DFT results

a C dangling bond (backed by three Si) near the interface of SiO2 on the polar faces of 4H-SiC, 0.8 Å into the 4H-SiC from interface 2, the C face, (000-1), of 4H-SiC against SiO2, total charge 0, reaction: C-H + HF → C-F + H2 by HISS (remark: one path at one site in one model; not checked against measurements) => energy of the initial state relative to the neutral passivated site alone and HF in the gas -0.09 eV, energy of the final state relative to the neutral passivated site alone and HF in the gas 2.17 eV, reaction energy from separated reactants to separated products 2.14 eV
gaseous SiF2Cl2, name: dichlorodifluorosilane by B2GP-PLYP-D3(BJ)//ωB97X-D3(BJ) => vertical ionization energy 12.49 eV, adiabatic ionization energy 11.93 eV, adiabatic electron affinity 0.44 eV